{"formula": "AgZn6AlTe2S6", "sg": "Cm, no. 8", "xc": "r2SCAN meta-GGA", "energy of formation [eV per atom]": -0.8}
{"formula": "Hf2Au", "sg": "P6_3/mmc, no. 194", "xc": "r2SCAN meta-GGA", "energy of formation [eV per atom]": -0.3}
{"formula": "Ta2AlB6", "sg": "P6/mmm", "xc": "r2SCAN meta-GGA", "energy of formation [eV per atom]": -0.4}
{"formula": "Zr3Cu3Zn14", "sg": "Im-3, no. 204", "xc": "r2SCAN meta-GGA", "energy of formation [eV per atom]": -0.2}